* the reaction CH2CO* → CH2* + CO* on Ru(0001): optB88-vdW//rev-vdW-DF2 (remark: the same calculation in rev-vdW-DF2 missed its lab check; no saddle, as the path falls straight to the products) E_max(proposed path) − E(adsorbed reactant) 0.46 eV, E_a,app along the proposed path (gas-phase reactant as reference) -1.54 eV
* formation of Rh(CH2CHCH2)2* and CH2CHCH2* from Rh(CH2CHCH2)3* on rhodium (111) precovered with NH at an areal density of 5.7 × 10¹⁴ cm⁻², supercell area of 1.57 nm²: RPBE//rev-vdW-DF2 (remark: no saddle, and the path may rise further; the reactant is unbound in this method, so this means little) E_max(proposed path) − E(adsorbed reactant) 1.61 eV
* reaction Mo(CH3)Cp2Cl* → MoCp2Cl* + CH3* on Mo(110): optB88-vdW//rev-vdW-DF2 (remark: the same calculation in rev-vdW-DF2 missed its lab check; the barrier may be far too high, as the path may not begin at the reactant's lowest pose; no saddle was found on the path) E_max(proposed path) − E(adsorbed reactant) 0.38 eV
* the reaction Ti(cyclo[CCHCHCHCHCH])* → Ti* + cyclo[CCHCHCHCHCH]* on Al-terminated γ-TiAl(110): r2SCAN+rVV10//rev-vdW-DF2 (remark: the same calculation in rev-vdW-DF2 missed its lab check; the energy of spin polarization is rev-vdW-DF2's; no saddle was found on the path; the slab's lower magnetic state isn't used; the top lies below the separated reactants or products) E_max(proposed path) − E(adsorbed reactant) 1.91 eV